{"compound": "LaF3(0001) facet", "system": "ligand transfer F* + AlCl2(CH3) → Cl* + AlFCl(CH3), which hands Cl to a top La atom (originally bonded to 9 F), 1.33 nm² cell", "method": "r²SCAN+rVV10", "remark": "other bonds change too", "d(Cl–La) of the new bond in the product [Å]": 3.11}